crystal  case  method  remark  surface–adsorbate Cl–C bond length [Å]
Cl–Si(100)(2×1) with one Si–Cl bond per dimer atom  surface Cl atom (bonded to C of the adsorbate; 2.0 Å above the adsorbate-free surface's top heavy atom) beside reacted C2H2 (turned into C2H2Cl (with Cl from the slab, on Si)), surface coverage 0.85 nm⁻²  r2SCAN+rVV10  other products may be lower  1.72